Computed values

LAK on r2SCAN geometries run on a-InGaZnO₄ (low density, 5.24 g/cc), Zn atom (with a share of the trapped electrons; neighbours O at 1.89 and 1.95 Å; nearest metal Zn at 2.56 Å; 1.77 Å from the defect) at an O vacancy holding one H (charge -1; as H on metal; the missing O was bonded to 1 In and 2 Zn; nearest metals In at 1.7 Å, Zn at 1.8 Å, Zn at 1.9 Å, Zn at 2.5 Å and Zn at 3.2 Å) (remark: such values missed their lab check; a learned potential made the glass; metals trap two of the electrons, and in HSE06 such forms are almost never as stable as charge +1) finished: ⁶⁷Zn quadrupole coupling constant (C_Q) = 47.0 MHz, EFG asymmetry parameter η = 0.33